First-principles data

According to r2SCAN+rVV10, the etch step (*Ge)2(*GeH)GeH + F2(g) → (*Ge)(*GeH)GeHF + *GeF (F2 breaking the Ge-Ge back bond) on H-terminated Ge(100)-(2×1) (one H per dimer atom) (A_cell = 1.28 nm²) has an outward dipole difference per cell, μ_final − μ_initial, between the surfaces after and before the step, with any gaseous product desorbed of -0.24 e Å.
According to r2SCAN+rVV10, the reaction Si-H* + InMe2(dmp) → Si-InMe(dmp)* + CH4 (ligand exchange on a hydrogen-ended surface; dmp = 3-dimethylaminopropyl) on H-terminated Si(100)-(2×1) with one H per dimer atom (A_cell = 1.18 nm²) has a change in outward dipole moment per cell from the initial surface to the transition state of 0.96 e Å, a transition-state Hirshfeld charge of the reacting silicon atom of -0.02 e, a transition-state Hirshfeld charge of the reacting hydrogen atom of -0.02 e, a transition-state Hirshfeld charge of the reacting indium atom of 0.47 e, a transition-state Hirshfeld charge of the reacting carbon atom of -0.21 e and a μ_after − μ_before for the surface in this step (per cell, outward component, without any gaseous product) of 0.58 e Å.
At the r2SCAN+rVV10 level, the etch step *GeF + HF(g) → *GeF-F + H (on 1 O) (HF splitting its H-F bond) on rutile GeO2(110) covered by 5.6 terminal F and 5.6 bridging F atoms per nm² (A_cell = 1.07 nm²) (remark: other bonds change too; sensitive to the slab's thickness) shows a change in outward dipole moment per cell from the initial surface to the transition state of 0.17 e Å.
At the r2SCAN+rVV10 level, the etch step (*N)2(*NH)Si(OH) + H2O(g) → (*N)(*NH)Si(OH)2 + *NH (H2O breaking the Si-N back bond (to *N), with a neighbouring group of the surface as the proton's relay) on amorphous Si3N4 with NH2 and NH surface densities of 4.3 and 4.3 nm⁻² (at the Si atom initially bonded to one O (1.64 Å) and three N (1.71, 1.79, 1.86 Å), 1.86 Å bond cleaved, 1.16 nm² surface cell) (remark: its edge-sharing tetrahedra may be unusually reactive; one patch of a glass that a learned potential made; one site of one small amorphous model; the surface is metastable, as it has a lower form) shows a μ⊥(products adsorbed) − μ⊥(initial surface) per cell, positive toward the vacuum of -0.01 e Å.
According to r2SCAN+rVV10, the etch step ClF3(g) → ClF2 (on 1 Al and 1 O) + F (on 1 Al) (ClF3 breaking its Cl-F bond) on amorphous-phase Al2O3 with a clean, unfunctionalized surface (A_cell = 1.11 nm²) (remark: a lower product lies off this path; one patch of a glass that a learned potential made) has a μ⊥(products adsorbed) − μ⊥(initial surface) per cell, positive toward the vacuum of -0.01 e Å.
At the r2SCAN+rVV10 level, the reaction O-SiH2(NHtBu)* + MeOH → O-SiH2(OMe)* + tBuNH2 (co-reactant's ligand exchange; following O-H* + SiH2(NHtBu)2 → O-SiH2(NHtBu)* + tBuNH2; the grafted Si is bonded to one O of the surface) on α-cristobalite SiO2(101) slab with 4.9 single Si–OH groups per square nanometer of surface (A_cell = 1.63 nm²) (remark: the saddle covers only part of the step) shows a change in outward dipole moment per cell from the initial surface to the transition state of 0.31 e Å.
At the r2SCAN+rVV10 level, the reaction Sb2(g) → Sb2* (adsorption of a growth species) on clean InP(001)-2×4 with mixed dimers (2.77 nm² cell) (remark: a bond of the slab itself opens) shows a change in the cell's outward dipole (with the molecule adsorbed, from the slab before adsorption) of -0.31 e Å.
At the r2SCAN+rVV10 level, the etch step (*Ge)2GeCl2 + HCl(g) → (*Ge)GeCl3 + *GeH (HCl breaking the Ge-Ge back bond; once the site has reacted with 1 HCl) on Si0.5Ge0.5(100)-(2×1), with one Cl on each dimer atom (at the Ge that starts bonded to Cl at 2.17, Cl at 2.18, Ge at 2.45 and Ge at 2.46 Å, whose 2.46 Å bond breaks, 1.22 nm² cell) (remark: includes the strain of a crowded layer; one random arrangement of the alloy) shows a change in outward dipole moment per cell from the initial surface to the transition state of 0.13 e Å, a transition-state Hirshfeld charge of the reacting chlorine atom of 0.04 e, a transition-state Hirshfeld charge of the reacting hydrogen atom of 0.03 e and a μ⊥(products adsorbed) − μ⊥(initial surface) per cell, positive toward the vacuum of -0.01 e Å.
At the r2SCAN+rVV10 level, the reaction PH3(g) → PH2* + H* (dissociative adsorption; PH2 goes to the Al rest atom and H to the Al adatom) at an adatom and the nearest rest atom (bare Al and bare Al) on clean AlN(0001)-2×2 with Al adatoms (1.00 nm² cell) shows a change in outward dipole moment per cell from the initial surface to the transition state of 0.11 e Å, a transition-state Hirshfeld charge of the reacting phosphorus atom of 0.03 e and a transition-state Hirshfeld charge of the reacting hydrogen atom of -0.05 e.